First-principles data

NbNi$_{2}$Al (space group P4/mmm)
functional: rSCAN
ΔE$_{f}$: -0.44 eV atom⁻¹

Co$_{2}$Cu$_{2}$Al$_{3}$ (space group I4mm)
functional: r2SCAN+rVV10
remark: doubtful: it includes the strain energy of another functional's geometry
ΔE$_{f}$: -0.29 eV atom⁻¹

Sc$_{2}$In$_{2}$Al$_{3}$As$_{7}$ (space group Cm)
functional: PET-OMat-S (machine-learned potential)
ΔE$_{f}$: -0.40 eV atom⁻¹

C$_{18}$H$_{12}$AgS$_{12}$ (space group P$\bar{1}$)
functional: PET-OMAD-S (machine-learned potential)
remark: doubtful: it includes the strain energy of another functional's geometry
ΔE$_{f}$: 0.09 eV atom⁻¹